DFT results

With r²SCAN, we obtain for L12 Pt3In (Pm-3m) (at 600 K) a third- to second-order force ratio F$_3$/F$_2$ in percent at classical thermal displacements of 24, a four-phonon percentage of the total scattering rate of heat-carrying phonons of 15 and a wave-like tunneling share of κ$_L$ in percent of 9.

Calculations on hole carriers in barium zirconium oxide (BaZrO$_3$) (R$\bar{3}$c, No. 167) with r2SCAN+SOC yield a (PF/τ)_max (300 K) of 36 ×10¹⁰ W/(m K² s), a (PF/τ)_max (600 K) of 66 ×10¹⁰ W/(m K² s) and a (PF/τ)_max (900 K) of 82 ×10¹⁰ W/(m K² s).

Calculations on rubidium dysprosium oxide (RbDyO$_2$) (R$\bar{3}$m, No. 166) (for T = 600 K) with r²SCAN yield a phonon frequency below which 50% of the heat is carried of 83 cm^-1 and a phonon frequency below which 90% of the heat is carried of 166 cm^-1.

With r²SCAN, we obtain for La$_2$IrIn$_8$ intermetallic (P4/mmm, No. 123) a superconducting energy gap of 0.021 meV, a λ$_L$ of 51 nm, a coherence length of 5100 nm, a phonon-enhanced Sommerfeld coefficient of 14 mJ/(K² mol of formula units), a spin-summed density of states at the Fermi energy of 0.38 per eV per atom and a ħΩ_p of 4.5 eV.

With r²SCAN, we obtain for zinc molybdenum oxide (ZnMo$_2$O$_7$) (P2$_1$, No. 4) a highest polar longitudinal optical phonon frequency of 996 cm^-1.

Calculations on electron transport in chalcopyrite-type BeSiP$_2$ with HSE06+SOC yield a S (900 K, doping 1e+18 cm⁻³) of -634 uV/K, a S (900 K, doping 1e+19 cm⁻³) of -437 uV/K, a S (900 K, doping 1e+20 cm⁻³) of -245 uV/K and a S (900 K, doping 1e+21 cm⁻³) of -97 uV/K.

Calculations on Cu$_2$BS$_3$ (Cc, No. 9) with r²SCAN yield a root-mean-square displacement of copper atoms along a at 298 K of 0.102 Å, an RMS atomic displacement (Cu, b axis, 298 K) of 0.094 Å, a 298 K rms displacement ⟨u_c²⟩^(1/2) of copper atoms of 0.099 Å, a root-mean-square displacement of boron atoms along a at 298 K of 0.082 Å, an RMS atomic displacement (B, b axis, 298 K) of 0.081 Å and a 298 K rms displacement ⟨u_c²⟩^(1/2) of boron atoms of 0.085 Å.

Calculations on magnesium indium selenide (Mg$_3$In$_2$Se$_6$) (R3, No. 146) (for T = 600 K) with r2SCAN+rVV10 yield a lattice thermal conductivity along the a axis of 1.5 W/m-K, a lattice thermal conductivity along the b axis of 1.5 W/m-K and a lattice thermal conductivity κ$_l$ in the c direction of 1.8 W/m-K.